{"formula": "monoclinic Ga2O3", "case": "Ga-site Zr, octahedral Ga site, +1 charge state, free-carrier scattering neglected, defect concentration 1×10²⁰ cm⁻³", "xc": "r²SCAN + T-matrix and Boltzmann transport", "remark": "this method missed its lab check on dopants that give free carriers; the defect's scattering is probably a little low", "mean phonon-defect scattering rate at 1.5 THz (force-constant perturbation only) [ns⁻¹]": 0.83, "mean phonon-defect scattering rate at 2 THz (force-constant perturbation only) [ns⁻¹]": 4.3, "mean phonon-defect scattering rate at 3 THz (force-constant perturbation only) [ns⁻¹]": 59, "mean phonon-defect scattering rate at 4 THz (force-constant perturbation only) [ns⁻¹]": 64, "mean phonon-defect scattering rate at 6 THz (force-constant perturbation only) [ns⁻¹]": 39}
{"formula": "ZnO", "case": "H interstitial, +1 charge state, 1 × 10²⁰ defects per cm³, excluding phonon scattering by free carriers", "xc": "PBEsol (partly with r²SCAN force constants) + T-matrix and Boltzmann transport", "remark": "the same calculation in r2SCAN missed its lab check on dopants that give free carriers; the defect's scattering is probably a little low; the longest shear waves are probably too slow; rough, as an atom is too loosely held to be harmonic", "mean phonon-defect scattering rate at 0.5 THz (force-constant perturbation only) [ns⁻¹]": 0.26, "mean phonon-defect scattering rate at 1 THz (force-constant perturbation only) [ns⁻¹]": 6.8}